Simulation summary

## NiAl (CsCl structure) Σ3 (112)[11̄0] STGB containing Sn substituted for Ni, 4.98 solute atoms per nm²
PBEsol + Landauer transport results
remark: the same calculation in r2SCAN missed its lab check on pure metals' clean boundaries; the solute changed the boundary's structure; may not be converged
solute contribution to the specific grain boundary resistance: 0.391 fΩ m²
Sharvin-corrected specific resistance: 0.672 fΩ m²
1 − T̄ (T̄ = mean electron transmission probability): 41.4 %
Landauer conductance divided by cross-sectional area: 0.6160 ×10¹⁵ S/m²

## BuSH adsorbed on α-cristobalite SiO2(101) with 4.9 single silanols per nm², coverage 0.61 per nm², intact
r²SCAN+rVV10 results
shortest hydrogen bond donated by surface O-H groups, H···S distance: 2.48 Å
largest change in S-C bond length on adsorption: 0.010 Å

## gas-phase electron-impact dissociative ionization WO₂F₂ + e⁻ → F⁺ + WO₂F + 2e⁻
B2GP-PLYP-D3(BJ)//ωB97X-D3(BJ) results
remark: not checked against measurements
Eth (thermochemical, 0 K): 23.47 eV

## O-deficient site (V_O) with added N close to the a-Al₂O₃/a-InGaZnO₄ interface, 2.4 Å into the amorphous InGaZnO4 from interface 1
HSE06 results
remark: one site in one model; a nearby site is lower; a lower state of another sort isn't counted; a lower structure may be missing; includes a wider rearrangement of the stack; its depth differs with its charge; not checked against measurements
energy required to remove the N atom to a free atom, with the Fermi level at the VBM of amorphous InGaZnO₄: 4.41 eV
N binding energy with EF at midgap of a-InGaZnO₄ (free-atom reference, positive = bound): 3.10 eV

## gas-phase reaction CoCp(CO) + SiH3OH → CoH(OSiH3)Cp(CO), second reactant: a molecular model of a lone silanol, in its smallest model; surface modeled: silica
ωB97X-D3(BJ) results
activation entropy ΔS‡ at 298 K and 1 bar for the singlet pathway from isolated reactants: -186.8 J/(mol K)
ΔE_ZPE (singlet TS minus separated reactants): -1.4 kJ mol⁻¹

## reduced-density amorphous InGaZnO₄ (ρ = 5.53 g cm⁻³), Zn atom (with a share of the trapped electrons; neighbours O at 1.88, 2.14 and 2.14 Å; nearest metal In at 2.60 Å; 3.89 Å from the defect) at an O vacancy holding one H (charge -1; as H on metal; the missing O was bonded to 1 In and 2 Ga; nearest metals Ga at 1.6 Å, In at 2.3 Å, Ga at 2.6 Å, Zn at 3.5 Å and Ga at 3.5 Å)
HSE06 ΔSCF on r²SCAN geometries results
remark: not checked against measurements; a learned potential made the glass; metals trap two of the electrons, and in HSE06 such forms are almost never as stable as charge +1; includes a lasting rearrangement of the glass; without the cell's charged background, about 0.2 eV higher per unit of positive charge
Zn 2p binding energy relative to the average for zinc in the defect-free film: -0.01 eV

## tetragonal-phase (P4mm) BaTiO₃(001) with SrO-terminated SrRuO₃(001) top and bottom contacts shorted together, 13 cation planes thick, ending in TiO2, cubic perovskite SrRuO3 strained to fit the film, abrupt single-domain model
TASK on r²SCAN+rVV10 geometries results
remark: not checked against measurements
through-thickness electric field in the film (positive along P, negative against it): -2.5 MV/cm

## Al (Fm-3m), under a constant hydrostatic pressure of 4 GPa, in tension along [100], other stresses relaxed, stress and strain counted from the hydrostatic state
r²SCAN results
enthalpy change ΔH at a tensile strain of 1%: 0.6 meV/atom
enthalpy change ΔH at a tensile strain of 2.5%: 3.5 meV/atom
enthalpy change ΔH at a tensile strain of 5%: 13.3 meV/atom
enthalpy change ΔH at a tensile strain of 7.5%: 28.9 meV/atom
enthalpy change ΔH at a tensile strain of 10%: 49.6 meV/atom
enthalpy change ΔH at a tensile strain of 12.5%: 74.9 meV/atom

## AlN(0001) with every outermost Al atom capped, 75% by NH₂ and 25% by NH₃, methoxo(methyl)bis(methylcyclopentadienyl)hafnium adsorbed, 1.00 nm² cell, gas at 10 Pa
transition-state theory on HSE06-D3(BJ)//r²SCAN+rVV10 results
remark: not checked against measurements; the polar slab has an unscreened field
base-10 logarithm of the equilibrium fractional coverage of the intact adsorbate at 250 °C, without reactions: -6.3

## monoclinic hafnium oxide, defect pair of magnesium substituting for hafnium and fluorine substituting for oxygen (Mg_Hf–F_O), charge -1, on the O site with 3 Hf at 2.04 to 2.14 Å, atom: F with 2 Hf at 2.13 to 2.23 Å, 1 Mg at 2.19 Å and 4 O at 2.54 to 2.77 Å, part of the defect
HSE06 ΔSCF on r²SCAN geometries results
remark: such values missed their lab check, which had only other elements
F 1s core-level binding energy shift relative to substitutional F on the O site in charge state +1: -1.04 eV

## gas-phase reaction HfCpCl3 + SiH3OH → Hf(OSiH3)Cl3 + CpH, second reactant: a molecular model of a lone silanol, in its smallest model; surface modeled: silica
CCSD(T)//ωB97X-D3(BJ) results
remark: not checked against measurements
reaction enthalpy ΔHr (298 K): 4.7 kJ mol⁻¹

## YAG (YAG) (Ia3̄d), boron substituting for yttrium (B_Y)
HSE06 results
remark: a charge may not be stable
maximum stable charge state, q_max: 3 e